DFT results

Within r2SCAN+rVV10//rev-vdW-DF2, the reaction NH3* → NH2* + H* on Mo(321) precovered with 7.2 Cl per nm² (1.11 nm² cell) (remark: the same calculation in rev-vdW-DF2 missed its lab check on clean surfaces' barriers; any barrier to entering the layer is left out) is found to have an ETS − E(gas-phase reactant) of -0.27 eV. Within r2SCAN+rVV10//rev-vdW-DF2, the reaction SiHCl3* → SiHCl2* + Cl* on Si-terminated TaSi2(10-12) precovered with 15.7 F per nm² (1.53 nm² cell) (remark: the same calculation in rev-vdW-DF2 missed its lab check on clean surfaces' barriers; the layer has a lower arrangement that the search missed; the surface itself rearranges; counts from the reactant's rearranged layer; the top may be too high, as its layer is in a higher form than the reactant's; the search may have missed a lower arrangement of the layer; may include a further rebuilding of the surface; further bonds break past the saddle) is found to have an ETS − E(gas-phase reactant) of 2.73 eV. Within rev-vdW-DF2, *H₂O₂ → *OOH + *H on PF₃*-precovered Rh(111), 3.0 PF₃* nm⁻² (surface cell area 1.01 nm²) (remark: this method missed its lab check on clean surfaces' barriers; any barrier to entering the layer is left out; only an estimate, as no saddle converged; further bonds break past the saddle) is found to have an ETS − E(gas-phase reactant) of -0.23 eV. the reaction Ni(acac)2* → Ni(CH3C(O)CHC(CH2)O)(acac)* + H* on Ni/Si-terminated NiSi(111) precovered with 2.6 N(CH3)2 per nm² (1.54 nm² cell, acac: acetylacetonate) was studied in rev-vdW-DF2 (remark: this method missed its lab check on clean surfaces' barriers; a lower path, on which other bonds change too, may exist; only an estimate, as no saddle converged), where its ETS − E(gas-phase reactant) equals 0.60 eV. CH₃OH* → CH₃O* + H* on Ru(0001) precovered with 1.3 hfac nm⁻² (1.59 nm² cell, hfac: hexafluoroacetylacetonate) was studied in RPBE//rev-vdW-DF2 (remark: the barrier may be too high, as the path starts above the reactants' lowest state; any barrier to entering the layer is left out), where its ETS − E(gas-phase reactant) equals 0.72 eV. Within RPBE//rev-vdW-DF2, the reaction Ni(dmap)2* → Ni(dmap)* + dmap* on Al/Ni-terminated NiAl(110) precovered with 7.3 CH3 per nm² (1.64 nm² cell, dmap: 1-dimethylamino-2-propoxide) (remark: only an estimate, as no saddle converged; DFT didn't follow the whole path) is found to have an ETS − E(gas-phase reactant) of 3.35 eV. the reaction CuI* → Cu* + I* on Al-terminated θ-CuAl2(001) precovered with 6.8 I per nm² (surface cell area 1.46 nm²) was studied in rev-vdW-DF2 (remark: this method missed its lab check on clean surfaces' barriers; the saddle has no imaginary mode on a rigid slab; the surface itself rearranges; the saddle is mainly another motion than the bond's breaking; a reactant or product has no intact minimum), where its ETS − E(gas-phase reactant) equals -1.96 eV and its change in apparent activation energy relative to the clean surface, both measured from the gas phase equals 0.91 eV. MoF₆(ads) → MoF₅(ads) + F(ads) on Si-terminated Mo₃Si(110), N(CH₃)₂-precovered at 3.0 nm⁻² (surface cell area 1.35 nm²) was studied in RPBE//rev-vdW-DF2 (remark: the layer rearranges into a higher form than its reference, and a lower one may exist; any barrier to entering the layer is left out), where its ETS − E(gas-phase reactant) equals 0.15 eV.